{"compound": "MgAu3Ga", "space_group": "Pmmn", "method": "r²SCAN", "average Mg Bader charge [e]": 1.63, "average Au Bader charge [e]": -0.77, "average Ga Bader charge [e]": 0.67}
{"compound": "francisite-type BiCu3O2(SeO3)2Br", "method": "r2SCAN+U+rVV10", "average Bi Bader charge [e]": 2.09, "average Cu Bader charge [e]": 1.21, "average Se Bader charge [e]": 2.08, "average Br Bader charge [e]": -0.70, "average O Bader charge [e]": -1.15}